compound & system & theory & remark & result \\
\hline
Cu at the coincidence interface of Ru(0001) with N-terminated WC-type TaN(0001) & one solute atom per 1.01 nm², matched at 16:13 surface cells, rotated by 13.9°, TaN strained by 2.2% and 2.2% & DFT (r2SCAN) & this method missed its lab check; an idealized interface, with no sites tried inside the TaN; the fracture surfaces are metastable & free-surface minus interface segregation energy per solute atom (Rice-Wang, negative = embrittling), with the solute on the TaN fracture surface 0.46 eV; change in ideal work of separation per unit area on solute segregation, solute remaining on the TaN surface 0.07 J m-2 \\
Mg at the Σ17 (530)[001] symmetric tilt grain boundary in bcc Mo & one solute atom per 0.87 nm² & DFT (r2SCAN) & only its sign was checked against measurements & Rice-Wang embrittlement energy per solute atom, signed negative for embrittlers and positive for cohesion enhancers, solute at its lowest-energy site on either fracture surface -1.84 eV; work of separation with solute minus that without, per area (solute at the most stable site of either fracture surface) -0.34 J m-2 \\